Task: estimate the DFT (r2SCAN) result for Bi(Si) in Sn6SiO8 (F-43m, cubic) (1 out of 4) (remark: doubtful: the cell's symmetry or starting geometry may have kept it from a lower structure).
Answer: substitution energy E_sub 6.81 eV

Task: estimate the rVV10 result for Nb substituting for Hf (site 1 of 2) in TiHf2TaSe8 (P2/m) (1 in 4).
Answer: substitution energy E_sub 1.56 eV

Q: What does DFT (r2SCAN) give for O(C) in Sc5C (R-3m, rhombohedral) (1 out of 4)?
A: The substitution energy E_sub is -4.99 eV.

Q: What does SevenNet-l3i5 (machine-learned potential) give for S(P) (next to 1 B) in AlInBP3 (P3m1, trigonal) (1 out of 27)?
A: The substitution energy E_sub is -0.72 eV.

Task: estimate the PET-OMat-S (machine-learned potential) result for Ni substituting for Pd in PdAu2Sn3 (R-3c) (1 in 4).
Answer: substitution energy E_sub 0.76 eV

Task: estimate the hybrid DFT (HSE06) result for Te substituting for Se in TiSn3S6Se2 (R-3m) (1 in 4) (remark: doubtful: it includes the strain energy of another functional's geometry).
Answer: substitution energy E_sub 0.54 eV

Q: What does WC give for Hg(In) (site 2 of 2) in In2ScNaCl6 (R3, rhombohedral) (1 out of 8) (remark: doubtful: it includes the strain energy of another functional's geometry)?
A: The substitution energy E_sub is 1.49 eV.

Task: estimate the r2SCAN+D3(BJ) result for P(O) in anti-CdI2-type dititanium oxide (P-3m1, trigonal) (1 out of 9).
Answer: substitution energy E_sub 5.16 eV

Task: estimate the MACE-MPA-0 (machine-learned potential) result for Cu(Mn) in theta-manganese mononitride (1 out of 16) (remark: doubtful).
Answer: substitution energy E_sub 1.93 eV

Q: What does DFT (PBEsol) give for Ga(As) in Pd5PtAs (P4/mmm, tetragonal) (1 out of 4)?
A: The substitution energy E_sub is -0.18 eV.

Task: estimate the MACE-MPA-0+D3(BJ) (machine-learned potential) result for Se(S) (next to 1 As and 3 Bi) in Bi3AsS6 (Cmc21, orthorhombic) (1 out of 24).
Answer: substitution energy E_sub 0.10 eV

Task: estimate the SOGGA result for Cu(Hg) (site 1 of 3) in Sn2Hg3Ag4Se9 (P1, triclinic) (1 out of 6) (remark: doubtful: it includes the strain energy of another functional's geometry).
Answer: substitution energy E_sub 0.20 eV

Task: estimate the DFT (r2SCAN) result for O(N) in NiCoCa2N2 (P42/mnm, tetragonal) (1 out of 8).
Answer: substitution energy E_sub -2.47 eV

Task: estimate the DFT (r2SCAN) result for Zr substituting for Sc (6-fold site) in Sc7Cl12 (R-3) (1 in 14).
Answer: substitution energy E_sub 1.36 eV

Task: estimate the DFT (PBEsol) result for Y(Zr) in Ta2ZrSiC4 (P3m1, trigonal) (1 out of 4).
Answer: substitution energy E_sub 0.72 eV

Task: estimate the hybrid DFT (HSE06) result for Ba(Zr) in tetragonal zirconia (1 out of 16).
Answer: substitution energy E_sub 7.00 eV